Computed values

Ra2IrH4 (space group I4/mmm)
functional: PBEsol
intrinsic resistivity at 300 K: 15.9 μΩ-cm